r²SCAN+U+rVV10 shifted to the HSE06 gap gives KUVCl6 (P-31c) a n(E ⊥ c) at 589 nm of 1.76 and a refractive index along the c axis at 589 nm of 1.70.
r²SCAN+rVV10 shifted to the HSE06 gap predicts that C18H12 (P21/c, monoclinic) has a RI at 589 nm (8° from the c axis) of 1.70, a n_b(589 nm) of 2.11 and a refractive index at 589 nm nearly normal to the bc plane of 3.62.